First-principles data

Q: What does GGA-PBEsol give for Zr2VCN2 (P3m1)?
A: The density is 6.947 g/cm³, the mean distance to the nearest neighbour is 2.186 Å, the lattice constant a is 3.161 Å, the lattice constant c is 7.552 Å and the mean distance from the V site to its 6 nearest neighbours is 2.143 Å.